Simulation summary

[RPBE//rev-vdW-DF2] surface reaction CH₃N_ads → CH₂N_ads + H_ads on Ti₅Si₃(0001), Si/Ti termination (remark: not checked against measurements; the program warned about an electronic state): reaction energy (each species adsorbed separately) = -0.57 eV
[RPBE//rev-vdW-DF2] reaction Al(CH3)(Cp)* → Al(Cp)* + CH3* on Al-terminated Ni2Al3(10-11) (remark: this method puts whole depositions too far uphill): reaction energy (each species adsorbed separately) = -0.99 eV
[r²SCAN+rVV10//rev-vdW-DF2] reaction CH3C(CH2)C(CH3)CH3* → dmbd* + H* on Al/Ru-terminated RuAl(110), dmbd: 2,3-dimethylbutadiene (remark: not checked against measurements; the slab's lower magnetic state isn't used): reaction energy (each species adsorbed separately) = -0.49 eV
[RPBE//rev-vdW-DF2] SiH₃OCH₃* → SiH₂OCH₃* + H* on Si-terminated HfSi(210) (b < c < a) (remark: not checked against measurements): reaction energy (each species adsorbed separately) = 0.04 eV
[rev-vdW-DF2] the reaction CCHCCCHCHCC* → CHCCCHCHCC* + C* on Rh(100) (remark: not checked against measurements): reaction energy (each species adsorbed separately) = -0.58 eV
[rev-vdW-DF2 on r²SCAN+rVV10 geometries] Ta₃N₅ in non-crystalline form, reaction Ta-N + HCl → Ta-Cl + H-N of one molecule with one Ta-N bond, average of 3 typical bonds (remark: the same calculation in r2SCAN+rVV10 missed its lab check on reaction energies; a learned potential made the glass; the search is unsure in glasses with a metal; many such bonds gave no path; at some sites the attacked bond doesn't fully break): reaction energy (from the free gas and the empty glass, negative if favourable) = 1.68 eV
[HSE06-D3(BJ)//r²SCAN+rVV10] low-cristobalite SiO₂(101) carrying 4.9 single (Q³) SiOH groups per 100 Å², reaction Ga-O-H* + SiMe3(NMe2) → Ga-O-SiMe3* + HNMe2 (next cycle's ligand exchange; following O-H* + GaMe3 → O-GaMe2* + CH4 and then O-GaMe2* + H2O → O-GaMe(OH)* + CH4 and then O-GaMe(OH)* + H2O → O-Ga(OH)2* + CH4; the grafted Ga is bonded to one O and one OH of the surface), periodic cell with a 1.63 nm² cross section (remark: not checked against measurements; the starting surface has a lower form): reaction energy (from the separated reactants to the separated products) = -0.74 eV, reaction energy (from the separated reactants to the separated products, at the best site found) = -0.95 eV, reaction energy (from the separated reactants to the adsorbed products, before desorption) = -1.15 eV, desorption energy of the gaseous product = 0.41 eV
[RPBE//r²SCAN+rVV10] clean GaSb(110), etch step (*Sb)2(*SbBr)GaBr → the surface without it + GaBr(g) (GaBr leaving; once the site has reacted with 1 Br2), lateral cell area of 1.58 nm² (remark: not checked against measurements): reaction energy (to the separated products) = 0.87 eV, desorption energy of the gaseous product = 0.43 eV